Computed values

Within RPBE//r²SCAN+rVV10, initially clean rutile GeO2(110) with 1.9 O atoms per nm² each replaced by 2 Cl atoms (1.07 nm² cell) (remark: sensitive to the slab's thickness) is found to have an E_vac(modified) − E_vac(unmodified), each relative to the potential deep in the slab of 0.10 eV.
Within rev-vdW-DF2//r²SCAN+rVV10, 4H-SiC(11-20) with 3.7 H per nm² adsorbed onto the initially bare surface (1.07 nm² cell) (remark: r2SCAN+rVV10 missed its lab check on level shifts) is found to have an E_vac(modified) − E_vac(unmodified), each relative to the potential deep in the slab of -0.32 eV.
β-Si3N4(10-10) with 4.5 NH2 and 4.5 NH per nm², after replacing 3.0 NH2 per nm² by Br (1.32 nm² cell) was studied in r²SCAN+rVV10, where its E_vac(modified) − E_vac(unmodified), each relative to the potential deep in the slab equals 1.14 eV.
Ge(100)-(2×1), with one H on each dimer atom, after replacing 3.1 H per nm² by Cl (1.28 nm² cell) was studied in HSE06//r²SCAN+rVV10 (remark: r2SCAN+rVV10 missed its lab check on level shifts), where its E_vac(modified) − E_vac(unmodified), each relative to the potential deep in the slab equals 1.09 eV.
Si0.5Ge0.5(100)-(2×1), with one H on each dimer atom, after adsorbing 3.3 HCl per nm² (1.23 nm² cell) was studied in rev-vdW-DF2//r²SCAN+rVV10 (remark: a rebuilt layer, which a real surface needn't reach; one random arrangement of the alloy; r2SCAN+rVV10 missed its lab check on level shifts), where its E_vac(modified) − E_vac(unmodified), each relative to the potential deep in the slab equals 0.42 eV.
Within HSE06//r²SCAN+rVV10, the reconstructed (101) surface of α-cristobalite SiO2 with NH2, with 1.2 HCl per nm² adsorbed (1.63 nm² cell) (remark: the surface is metastable, as it has a lower form) is found to have an E_vac(modified) − E_vac(unmodified), each relative to the potential deep in the slab of 1.10 eV.
initially bare MgO(100) with 2.8 × 10¹⁴ O cm⁻² replaced by S (1.41 nm² cell) was studied in RPBE//r²SCAN+rVV10, where its E_vac(modified) − E_vac(unmodified), each relative to the potential deep in the slab equals 1.74 eV.
Within RPBE//r²SCAN+rVV10, a restructured, hydroxylated tetragonal-phase SrTiO3(001) slab, SrO-terminated, with OH bridging pairs of Sr and lattice OH, 1.7 OH per square nanometre swapped for Cl (1.21 nm² cell) is found to have an E_vac(modified) − E_vac(unmodified), each relative to the potential deep in the slab of 1.37 eV.
Within HSE06//r²SCAN+rVV10, hydroxylated α-Al2O3(0001) (15.3 μ-OH nm⁻²) after Br-for-OH substitution at 5.1 nm⁻² (1.37 nm² cell) (remark: a rebuilt layer, which a real surface needn't reach) is found to have an E_vac(modified) − E_vac(unmodified), each relative to the potential deep in the slab of 2.84 eV.
the (010) surface of α-MoO3 with 3.1 HCl per nm² adsorbed on the clean surface (1.29 nm² cell) was studied in HSE06//r²SCAN+rVV10 (remark: a rebuilt layer, which a real surface needn't reach; the slab may be too thin), where its E_vac(modified) − E_vac(unmodified), each relative to the potential deep in the slab equals -1.10 eV.
HBr/GaN(10-10) (9.1 molecules nm⁻² adsorbed on the clean surface) (0.99 nm² cell) was studied in RPBE//r²SCAN+rVV10 (remark: a rebuilt layer, which a real surface needn't reach), where its E_vac(modified) − E_vac(unmodified), each relative to the potential deep in the slab equals 1.80 eV.
OH-covered m-ZrO2(001) with 7.5 nm⁻² bridge-bonded OH, after one-for-one Br-for-OH exchange of 5.6 OH nm⁻² (1.07 nm² cell) was studied in r²SCAN+rVV10, where its E_vac(modified) − E_vac(unmodified), each relative to the potential deep in the slab equals 1.53 eV.
initially bare rutile SnO2(110), after replacing 2.3 O per nm² by S (1.29 nm² cell) was studied in RPBE//r²SCAN+rVV10 (remark: sensitive to the slab's thickness), where its E_vac(modified) − E_vac(unmodified), each relative to the potential deep in the slab equals 0.10 eV.
Si(100) 2×1 with both atoms of every dimer bearing one Br, and F in place of 5.1 Br per nm² (1.18 nm² cell) was studied in r²SCAN+rVV10 (remark: this method missed its lab check on level shifts), where its E_vac(modified) − E_vac(unmodified), each relative to the potential deep in the slab equals 0.50 eV.
a fluorinated hexagonal La2O3(0001) model with F, restructured, at a HF coverage of 1.7 per nm² (1.20 nm² cell) was studied in r²SCAN+rVV10 (remark: a rebuilt layer, which a real surface needn't reach), where its E_vac(modified) − E_vac(unmodified), each relative to the potential deep in the slab equals 0.07 eV.
Within rev-vdW-DF2//r²SCAN+rVV10, InP(110) + 1.4 Br/nm² (adsorbed on the bare surface) (1.47 nm² cell) (remark: r2SCAN+rVV10 missed its lab check on level shifts) is found to have an E_vac(modified) − E_vac(unmodified), each relative to the potential deep in the slab of 0.37 eV.
Within rev-vdW-DF2//r²SCAN+rVV10, S-substituted bixbyite Y2O3(111) (3.1 O per nm² replaced by S, starting from the bare surface) (1.94 nm² cell) is found to have an E_vac(modified) − E_vac(unmodified), each relative to the potential deep in the slab of 1.70 eV.
HBr/In2O3(111) (bixbyite phase, coverage 5.1 nm⁻², clean starting surface) (1.78 nm² cell) was studied in rev-vdW-DF2//r²SCAN+rVV10 (remark: a rebuilt layer, which a real surface needn't reach), where its E_vac(modified) − E_vac(unmodified), each relative to the potential deep in the slab equals 0.72 eV.
Within rev-vdW-DF2//r²SCAN+rVV10, fluorinated monoclinic HfO2(001), with 7.6 bridging F per nm², after replacing 3.8 O per nm² by 2 F each (1.05 nm² cell) (remark: the starting surface has a lower form) is found to have an E_vac(modified) − E_vac(unmodified), each relative to the potential deep in the slab of 1.22 eV.